First-principles data

We ran HSE06 on W on a lattice site (W(C)) in carbon in Fd3̄m (charge -1, spin 1/2, about D2d symmetry, nucleus: C with 4 C at 1.50 to 1.56 Å, 2.58 Å from the atom with the most spin, mean of 4 alike) and found that its principal ¹³C hyperfine value (smallest in size) is 53.4 MHz, its principal ¹³C hyperfine value (middle in size) is 53.5 MHz, its principal ¹³C hyperfine value (largest in size) is 60.3 MHz and its core-polarization part of the isotropic ¹³C hyperfine coupling is -0.97 MHz.

We ran HSE06 on an Ag interstitial (Agᵢ) in 4H-carborundum in P6₃mc (4H polytype, charge 0, spin 1/2, about Cs symmetry, nucleus: C with 3 Si at 1.77 to 1.85 Å and 1 Ag at 2.00 Å, 3.34 Å from the atom with the most spin) (remark: this charge is never the stable one) and found that its principal ¹³C hyperfine value (smallest in size) is 0.94 MHz, its principal ¹³C hyperfine value (middle in size) is 0.96 MHz, its principal ¹³C hyperfine value (largest in size) is 18.6 MHz and its core-polarization part of the isotropic ¹³C hyperfine coupling is -6.89 MHz.